Calculated properties

r2SCAN+rVV10 predicts that the etch step (*O)3ZrF + HF(g) → (*O)2ZrF2···*OH (HF adding across the Zr-O back bond; Zr in place of the reacting Si atom) on α-cristobalite SiO2(101) with 4.9 single silanols per nm² (1.63 nm² cell) (remark: a lower adsorbed state, with the proton already passed, may exist) has a ZPE correction to the activation energy from the adsorbed state of -0.03 eV and a zero-point contribution to the adsorption energy of the reactant of 0.05 eV. r2SCAN+rVV10 predicts that the reaction H* + H* → H2(g) (recombinative desorption) at neighbouring atoms of two dimers in one row (Si-H and Si-H) on hydrogen-terminated Si(001)-2×1 surface, in-plane strain −3.0% (positive = tensile) (2.22 nm² cell) has a zero-point energy difference between transition state and initial state of -0.10 eV and a ZPE contribution to the reaction energy, taken to the separated products of -0.16 eV. r2SCAN+rVV10 gives the reaction Si2H6(g) → SiH3* + SiH3* (dissociative adsorption; the two halves go to the two atoms of one dimer) at whichever two nearby dimer atoms give the lowest path (bare Ge and bare Ge) on Si (001) (clean, 2x1, top 3 layers Ge) (2.36 nm² cell) a zero-point energy correction to the activation energy from the adsorbed state of -0.05 eV, a ΔE_ZPE of the TS with respect to the separated reactants of -0.04 eV, a ZPE contribution to the adsorption energy of the precursor state before reaction of 0.01 eV and a zero-point energy correction to the reaction energy from the separated reactants to the product of 0.04 eV. r2SCAN+rVV10 predicts that the reaction SiH2* → SiH* + H* (decomposition of an adsorbed fragment; the group's H moves to a surface Ge atom that is two bonds from its site) bridging the two atoms of one dimer (Ge and Ge) on otherwise clean germanium(001)-2×1, strained by −1.5% in-plane (2.48 nm² cell) has a zero-point energy difference between transition state and initial state of -0.11 eV and a ΔZPE of reaction of -0.02 eV. r2SCAN+rVV10 gives the ligand transfer F* + AlCl(CH3)2 → CH3* + AlFCl(CH3), which hands CH3 to a top Al atom (originally bonded to 2 O and 2 F) on fluorinated α-phase Al₂O₃(0001) with 10.2 F per square nanometre (1.37 nm² cell) (remark: the starting site has a lower form) a zero-point correction to the activation barrier from the adsorbed state of 0.00 eV, a ZPVE correction to the saddle-point energy relative to isolated reactants of 0.04 eV, a zero-point energy contribution to the adsorption energy prior to reaction of 0.04 eV and a difference in zero-point vibrational energy between the separated products and the separated reactants of 0.01 eV. r2SCAN+rVV10 predicts that the etch step *AlCl2 + *Cl → AlCl3(g) (the Al is an adatom, and takes Cl from the terrace) on RuAl(110) bearing 6.0 Cl per nm² on the terrace (1.00 nm² cell) (remark: its electronic state is in doubt; r2SCAN+rVV10's magnetism here may be an artefact) has a ΔZPE‡ of -0.02 eV and a ΔE_ZPE for the reaction to the separated products of -0.03 eV. r2SCAN+rVV10 gives the etch step *TaOF2 + *F → TaOF3(g) (the Ta is an adatom, and takes F from the terrace) on Ta(110) with 3.3 F per nm² on its terrace (1.23 nm² cell) a ΔZPE‡ of -0.02 eV and a ΔE_ZPE for the reaction to the separated products of -0.01 eV. r2SCAN+rVV10 gives the reaction Hf(NEtMe)4 → Hf(NEtMe)3* + NEtMe* (dissociative adsorption) on bare monoclinic HfO₂(-111) (1.31 nm² cell) (remark: a more strongly bound state lies off this path; crowded by its periodic images; the saddle covers only a later part of the step) a zero-point energy correction to the activation energy from the adsorbed state of -0.01 eV. r2SCAN+rVV10 gives the reaction H2O → OH* + H* (dissociative adsorption) on clean (111) surface of Rh (0.99 nm² cell) (remark: r2SCAN+rVV10's magnetism here may be an artefact) a zero-point energy correction to the activation energy from the adsorbed state of -0.22 eV, a ΔE_ZPE of the TS with respect to the separated reactants of -0.15 eV, a ZPE contribution to the adsorption energy of the precursor state before reaction of 0.08 eV and a zero-point energy correction to the reaction energy from the separated reactants to the product of -0.06 eV. r2SCAN+rVV10 gives the etch step HF(g) → F (on 1 Ti) + H (on 1 Si) (HF breaking its H-F bond) on bare C54-TiSi2(001) (1.57 nm² cell) (remark: the surface is metastable, as it has a lower form) a zero-point correction to the activation barrier from the adsorbed state of -0.10 eV, a ZPVE correction to the saddle-point energy relative to isolated reactants of -0.08 eV, a zero-point energy contribution to the adsorption energy prior to reaction of 0.02 eV and a zero-point energy correction to the reaction energy, from separated reactants to product of -0.01 eV. r2SCAN+rVV10 gives the reaction H* + H* → H2(g) (recombinative desorption) at two neighbouring top atoms (Ga-H and Ga-H) on H-covered GaN(0001), with one Mg atom in the nearest like top site that isn't bonded to the site (H on three top atoms in four, 1.05 nm² cell) (remark: other bonds change too; the saddle covers only a later part of the step; the surface rearranged as it relaxed) a zero-point energy difference between transition state and initial state of -0.13 eV. r2SCAN+rVV10 predicts that the reaction C2H4(g) → C2H4* (addition to dangling bonds; one C atom bonds to the bare site) at a bare C atom on otherwise H-covered diamond(001)-2×1 (a neighbouring C bears H, 1.01 nm² cell) has a zero-point energy correction to the activation energy from the adsorbed state of 0.00 eV, a ΔE_ZPE of the TS with respect to the separated reactants of 0.03 eV, a ZPE contribution to the adsorption energy of the precursor state before reaction of 0.03 eV and a zero-point energy correction to the reaction energy from the separated reactants to the product of 0.08 eV. r2SCAN+rVV10 gives the etch step *RuF3 + *F → RuF4(g) (the Ru is an adatom, and takes F from the terrace) on Ru(0001) with its terrace covered by 1.0 F per nm² (1.01 nm² cell) (remark: a structure isn't fully relaxed) a ΔZPE‡ of -0.01 eV. r2SCAN+rVV10 gives the reaction GaCl3(g) + NH2* → NH(GaCl2)* + HCl(g) (exchange with a surface group; the two bonds swap partners) at a surface Ga atom on H-terminated GaN(0001) apart from the reaction site (H on three top atoms in four, a neighbouring Ga bears H, 1.05 nm² cell) (remark: the surface rearranged as it relaxed) a zero-point energy correction to the activation energy from the adsorbed state of -0.18 eV, a ΔE_ZPE of the TS with respect to the separated reactants of -0.14 eV, a ZPE contribution to the adsorption energy of the precursor state before reaction of 0.04 eV and a zero-point vibrational contribution to the energy of reaction, from isolated reactants to isolated products of -0.16 eV. r2SCAN+rVV10 predicts that the reaction O-H* + O-Zr(NMe2)3* → (O)2Zr(NMe2)2* + HNMe2 (later ligand exchange; following O-H* + Zr(NMe2)4 → O-Zr(NMe2)3* + HNMe2; the grafted Zr is bonded to one O and one OH of the surface) on OH-terminated amorphous InGaZnO₄ (6.9 OH/nm²) (1.16 nm² cell) (remark: one patch of a glass that a learned potential made; the saddle may be that of another motion) has a zero-point correction to the activation barrier (from an intermediate) of 0.01 eV. r2SCAN+rVV10 predicts that the etch step *OH + *OH → *O + H2O(g) (H2O forming from OH and a neighbouring OH; once the site has reacted with 2 HCl) on clean NiO(100) (1.38 nm² cell) (remark: no Hubbard U; the initial surface may have a lower form) has a ΔZPE‡ of -0.01 eV and a ΔE_ZPE for the reaction to the separated products of -0.08 eV. r2SCAN+rVV10 gives the etch step (*N)2(*NH)Hf(NH2) + HF(g) + H2O(g) → (*N)2(*NH)HfF + H2O(g) + NH3(g) (HF replacing NH2, with H2O as the proton's relay; Hf in place of the reacting Si atom; the site also has a dative bond to *NH) on β-Si₃N₄(0001) slab capped with 6.0 NH₂/nm² and 6.0 NH/nm² (1.50 nm² cell) (remark: the saddle covers only a later part of the step; the saddle may be that of another motion) a zero-point correction to the activation barrier (from the start of the path) of -0.06 eV and a ΔE_ZPE of the transition state vs. separated reactants of 0.25 eV. r2SCAN+rVV10 gives the reaction N-AlMe2* + H → N-AlMe* + CH4 (ligand's removal by a hydrogen atom; following N-H* + AlMe3 → N-AlMe2* + CH4; the grafted Al is bonded to one N and one NH2 of the surface) on AlN(10-10) passivated with NH₂ on Al and H on N, one on each top-layer atom (0.93 nm² cell) a zero-point energy correction to the activation energy from the adsorbed state of -0.01 eV, a ΔE_ZPE of the TS with respect to the separated reactants of 0.08 eV, a ZPE contribution to the adsorption energy of the precursor state before reaction of 0.09 eV and a zero-point vibrational contribution to the energy of reaction, from isolated reactants to isolated products of 0.22 eV. r2SCAN+rVV10 predicts that the ligand transfer F* + AlCl(CH3)2 → Cl* + AlF(CH3)2, which hands Cl to a top Zr atom (originally bonded to 6 F) on (100) face of β-ZrF₄ (1.54 nm² cell) has a zero-point correction to the activation barrier from the adsorbed state of -0.01 eV, a ZPVE correction to the saddle-point energy relative to isolated reactants of 0.07 eV, a zero-point energy contribution to the adsorption energy prior to reaction of 0.07 eV and a difference in zero-point vibrational energy between the separated products and the separated reactants of 0.00 eV. r2SCAN+rVV10 predicts that the etch step F2(g) → F (on 1 O) + F (on 1 Ti) (F2 breaking its F-F bond) on pristine rutile TiO₂(110) (1.15 nm² cell) (remark: sensitive to the slab's thickness) has a zero-point correction to the activation barrier from the adsorbed state of -0.01 eV, a ZPVE correction to the saddle-point energy relative to isolated reactants of 0.01 eV, a zero-point energy contribution to the adsorption energy prior to reaction of 0.02 eV and a zero-point energy correction to the reaction energy, from separated reactants to product of 0.04 eV. r2SCAN+rVV10 gives the ligand transfer O* + SOCl2 → O-SOCl* + Cl*, which hands Cl to a top Cu atom (originally bonded to 1 O) on clean Cu₂O(111) (1.24 nm² cell) (remark: its electronic state is in doubt; the path was followed in a higher electronic state; the saddle covers only a later part of the step; the saddle may be that of another motion) a ZPE correction to the activation energy (from the start of the reaction path) of -0.02 eV. r2SCAN+rVV10 gives the ligand transfer F* + AlCl2(CH3) → Cl* + AlFCl(CH3), which hands Cl to a top Ga atom (originally bonded to 3 F and 2 O) on fluorinated β-Ga₂O₃(010) with 11.6 F/nm² (1.37 nm² cell) (remark: the surface is metastable, as it has a lower form) a zero-point correction to the activation barrier from the adsorbed state of 0.00 eV, a ZPVE correction to the saddle-point energy relative to isolated reactants of 0.03 eV, a zero-point energy contribution to the adsorption energy prior to reaction of 0.03 eV and a difference in zero-point vibrational energy between the separated products and the separated reactants of 0.01 eV. r2SCAN+rVV10 gives the etch step *Ga + *AsH2 + HCl(g) → *Ga-Cl + AsH3(g) (HCl turning AsH2 into AsH3; once the site has reacted with 1 HCl) on GaAs(110), with one OH on each top Ga and one H on each top As (1.35 nm² cell) (remark: other bonds change too; the saddle covers only a later part of the step; the surface is metastable, as it has a lower form) a zero-point correction to the activation barrier from the adsorbed state of 0.00 eV.